harmonic transition-state theory on r²SCAN+rVV10//rev-vdW-DF2 gives the reaction Ru(EtCp)(dmpd)* → Ru(cyclo[C(CHCH3)CHCHCHCH])(dmpd)* + H* on Ru(0001) precovered with 0.6 (EtCp) per nm² (1.59 nm² cell, dmpd: 2,4-dimethylpentadienyl) (remark: the same calculation in rev-vdW-DF2 missed its lab check on clean surfaces' barriers; any barrier to entering the layer is left out; may be too fast, as any rise to the separated fragments isn't counted) a log10(reaction probability per collision from the gas) at 300 °C, site blocking by the layer ignored of 0.0.

harmonic transition-state theory on optB88-vdW//rev-vdW-DF2 gives the decomposition of surface-bound MoO2Cl2 to surface-bound MoO2Cl and Cl on Mo(110) with 6.2 coadsorbed O atoms per nm² (1.12 nm² cell) (remark: the same calculation in rev-vdW-DF2 missed its lab check on clean surfaces' barriers; the layer rearranges into a higher form than its reference, and a lower one may exist; no saddle, and the path may rise further; may be too fast, as any rise to the separated fragments isn't counted) a log10(reaction probability per collision from the gas) at 300 °C, site blocking by the layer ignored of 0.0.